Simulation summary

Formula	System	Method	Remark	ν_O-H (harmonic) [1/cm]	O–H bond length [angstrom]	net atomic charge of H from Bader analysis [e]
H interstitial in 1:4:1 (In:Ga:Zn) amorphous In-Ga-Zn oxide	charge state -1, present as –OH, cation shell of O: Ga (1.93 Å), Zn (1.99 Å), In (2.45 Å), second O neighbor of H at 1.68 Å	DFT-r2SCAN	a learned potential made the glass; this method's wavenumbers just missed their lab check	3057	0.999	0.62
H at an interstitial site in amorphous Ga-Zn oxide (Ga:Zn = 5:1 at. ratio)	charge state +1, H forms a hydroxyl on an O with two Ga neighbours (1.90, 2.04 Å), nearest other O 1.88 Å from H	DFT-r2SCAN	a learned potential made the glass; this method's wavenumbers just missed their lab check	3408	0.982	0.60